Computed values

* monoclinic ZnP$_2$, gold on the zinc site (site 2 of 2), substitution level 1/16: DFT (PBEsol) (remark: doubtful) substitution energy 0.72 eV
* K$_2$NaIrCl$_6$ in No. 87, iodine on the chlorine site (2-fold site), substitution level 1/18: optPBE-vdW (remark: doubtful: it includes the strain energy of another functional's geometry) substitution energy 0.89 eV
* HfNbCSn in No. 164: r²SCAN+SOC (remark: doubtful: it includes the strain energy of another functional's geometry) formation energy -0.69 eV/atom
* Ca$_2$AgIn$_5$ in No. 139, neutral indium-site vacancy (next to 4 Ca and 8 In), 32-atom supercell, elemental reference states: DFT-LDA (remark: doubtful: it includes the strain energy of another functional's geometry) formation energy 1.13 eV